the Σ13 (320)[001] symmetric tilt grain boundary in rock-salt TaC by r²SCAN (remark: not checked against measurements) => work of separation 2.62 J m⁻²
interface formed by two C54-structured TiSi$_{2}$ (001) surfaces separated by a layer of sulfur (6.8 atoms/nm²), listed from the bottom up, close-packed rows parallel, with a the shortest axis and c the longest by r²SCAN (remark: this method missed its lab check; an idealized interface; the parted faces rebuild; it has moments that may be an artifact; a lower structure may exist) => interface-stack work of separation, weakest plane 1.03 J m⁻²
bcc Mo(110)/Mo(110) interface with 7.1 × 10¹⁴ C atoms/cm² between the two sides, listed from the bottom up, close-packed rows parallel by r²SCAN (remark: this method missed its lab check; an idealized interface) => interface-stack work of separation, weakest plane 5.27 J m⁻²
the (501)[010] symmetric tilt grain boundary in C11b WSi2 by GGA-PBEsol (remark: not checked against measurements) => work of separation 4.17 J m⁻²
Σ3 (55-1)/(117)[1-10] asymmetric tilt grain boundary in fluorite CoSi2 by GGA-PBEsol (remark: not checked against measurements; may include another fault beside the boundary; a lower structure may exist; may depend on the cell's size) => work of separation 3.42 J m⁻²
Σ25 (430)[001] symmetric tilt grain boundary in fluorite NiSi2 by RPBE (remark: not checked against measurements; the work of separation may be too high; may not be converged; the cut leaves faces that lie above the crystal's plain ones; may depend on the cell's size) => work of separation 1.39 J m⁻²
Σ3 (44$\bar{5}$)/($\bar{2}$$\bar{2}$7)[1$\bar{1}$0] ATGB in fcc Ir by RPBE (remark: not checked against measurements) => work of separation 3.71 J m⁻²
the Σ3 (11-1)/(-1-15)[1-10] asymmetric tilt grain boundary in bcc W by RPBE (remark: not checked against measurements) => work of separation 5.71 J m⁻²